Q: What does DFT (PBEsol) give for the point defect Ta_Ca (next to 12 Al, 3 Ca and 1 La) in Ca3LaAl8 [R3m] (16.7% Ta doping)?
A: The density of states within about 0.4 eV of the Fermi energy is 0.514 states/eV per atom.

Task: estimate the mBEEF result for CaSc4Zn5 [P4/mmm].
Answer: density of states within about 0.2 eV of the Fermi energy 0.722 states/eV per atom

Task: estimate the DFT (PBEsol) result for a (100)-oriented FeRh2Co surface [I-4m2] (d_slab = 7.3 Å).
Answer: average nearest-neighbor distance 2.512 angstrom, vertical distance between the film's topmost and bottommost nuclei 5.418 angstrom and min. internuclear distance 2.479 angstrom

Task: estimate the DFT (PBEsol) result for the neutral point defect Co_Si in ThCr2Si2-type LaCo2Si2 (cell size N_atoms = 25).
Answer: density of states within about 0.4 eV of the Fermi energy 0.808 states/eV per atom

Task: estimate the r2SCAN-L result for ZrFeNi3Pd [R3m] (remark: doubtful: it includes the strain energy of another functional's geometry).
Answer: ΔHf -0.24 eV atom⁻¹

Task: estimate the HSEsol result for Zr2Te [C2/m].
Answer: density of states within about 0.4 eV of the Fermi energy 0.546 states/eV per atom

Task: estimate the r2SCAN meta-GGA result for Pb substituting for Nb in HfNb2Mo8 [C2/m] (16.7% Pb).
Answer: density of states within about 0.4 eV of the Fermi energy 0.589 states/eV per atom

Task: estimate the DFT (PBEsol) result for a neutral O vacancy in SrMnAsO6 [P312] (27-atom cell).
Answer: density of states within about 0.4 eV of the Fermi energy 0.138 states/eV per atom, DOS spin polarization near EF 91.50 %, net magnetic moment of the simulation cell (spin only) 8 μ_B and largest local spin magnetic moment μ_spin 2.438 μ_B

Q: What does r2SCAN meta-GGA give for the neutral point defect V_Al (site 3 of 4) in InGa2Al4N7 [R3m] (42-atom cell, μi = μi(pure element))?
A: The energy of formation is 8.94 eV.

Q: What does DFT (PBEsol) give for Ge substituting for Cu (site 3 of 3) in eta2-AlCu [C2/m] (1 in 15)?
A: The substitution energy E_sub is 1.81 eV.

Q: What does r2SCAN meta-GGA give for WTi2VC4 [P-1]?
A: The density of states within about 0.4 eV of the Fermi energy is 0.369 states/eV per atom.

Q: What does HSE06 hybrid DFT give for the neutral point defect V_In in Ba9In4N [P-1] (cell size N_atoms = 28)?
A: The density of states within about 0.4 eV of the Fermi energy is 0.834 states/eV per atom.

Q: What does DFT (PBEsol) give for a (001)-oriented Tl2RuCl2Br4 surface [C2/m] (d_slab = 5.8 Å)?
A: The surface energy per unit area is 0.07 J/m2.

Q: What does HSE06 hybrid DFT give for the (110) surface of RhCo4Ga5 [P4/mmm] (4.1 Å film) (remark: doubtful: it includes the strain energy of another functional's geometry)?
A: The surface energy per unit area is 1.08 J/m2.

Q: What does r2SCAN meta-GGA give for HfMo2Ga2 [P4/mbm]?
A: The lattice parameter along the a axis is 6.876 angstrom, the lattice parameter c is 3.420 angstrom, the mass density is 10.47 g/cc, the average nearest-neighbor distance is 2.554 angstrom and the min. internuclear distance is 2.431 angstrom.

Task: estimate the DFT (PBEsol) result for Mg3SSe2 [Cc].
Answer: static εr 7.1